DFT results

Calculations on LiFeHf2O6 (space group Amm2) with r2SCAN (remark: not the ground state) yield a formation energy of -2.67 eV/atom.
With PBE, we obtain for HfMoNi (space group Imma) (remark: doubtful: it includes the strain energy of another functional's geometry) a formation energy of -0.19 eV/atom.